MnFe5Co6 (space group Cmmm) by HSE06 -> calculated band gap 0.00 eV
CaGeS2O8 (space group R-3m) by MACE-MPA-0 (machine-learned potential) -> C11 60.14 GPa, C12 27.07 GPa, C13 52.78 GPa, C33 160.7 GPa, C44 -76.87 GPa